rev-vdW-DF2 gives NbSnSe2Te2 (P2/m) (-4.5% biaxial strain in the (001) plane) a density of states within about 0.2 eV of the Fermi level of 0.457 states/eV per atom, an energy relative to the unstrained cell of 27.73 meV/atom and a mean in-plane stress, positive in tension of -3.743 GPa. PW91+SOC predicts that rock-salt hafnium monocarbide has a density of states within about 0.2 eV of the Fermi level of 0.131 states/eV per atom. LDA predicts that LiPt2Sn (P6_3/mmc) (+0.75% biaxial strain in the (0001) plane) (remark: doubtful) has a density of states within about 0.2 eV of the Fermi level of 0.395 states/eV per atom. PBE gives hcp zinc (P6_3/mmc) a density of states within about 0.2 eV of the Fermi level of 0.235 states/eV per atom, a Drude plasma energy (mean over directions) of 9.030 eV, a Drude plasma energy (in the basal plane) of 8.253 eV, a Drude plasma energy (along c) of 10.41 eV, a resistivity times mean free path, ρλ (mean over directions) of 9.100 10⁻¹⁶ Ω m² and a resistivity times mean free path, ρλ (in the basal plane) of 10.34 10⁻¹⁶ Ω m². In the lab, Zn (P63/mmc) shows a plasma energy of 10 eV and a plasma energy of 10.01 eV. PBEsol predicts that Fe2CoPd (Cmmm) (+1% biaxial strain in the (010) plane) has a density of states within about 0.2 eV of the Fermi level of 0.735 states/eV per atom, a spin polarisation near the Fermi level of -54.55 %, a largest spin moment on one atom of 2.800 μB and a mean in-plane stress, positive in tension of 0.744 GPa. LDA predicts that DyY (P-6m2) has a density of states within about 0.2 eV of the Fermi level of 5.871 states/eV per atom, a mean Fermi velocity of 0.775 10⁵ m/s, a spin polarisation near the Fermi level of -73.37 % and a largest spin moment on one atom of 4.603 μB. rSCAN predicts that TiNb4Ru5 (P4/mmm) (+1.8% shear strain between [001] and [100]) has a density of states within about 0.2 eV of the Fermi level of 0.987 states/eV per atom. PBEsol gives WPtS4 (P2/m) (at 6 GPa) a density of states within about 0.2 eV of the Fermi level of 0.471 states/eV per atom. PBEsol gives TiTaGe2 (R-3m) a density of states within about 0.2 eV of the Fermi level of 0.593 states/eV per atom and a mean Fermi velocity of 4.087 10⁵ m/s. LDA predicts that Mn4GaAlB4 (C2/m) has a density of states within about 0.2 eV of the Fermi level of 0.689 states/eV per atom, a spin polarisation near the Fermi level of 21.73 % and a largest spin moment on one atom of 0.323 μB. PBE gives face-centered cubic tantalum metal a density of states within about 0.2 eV of the Fermi level of 1.166 states/eV per atom and a mean Fermi velocity of 5.820 10⁵ m/s. r²SCAN gives Cu3Ga (Pm-3m) a density of states within about 0.2 eV of the Fermi level of 0.277 states/eV per atom and a mean Fermi velocity of 11.39 10⁵ m/s.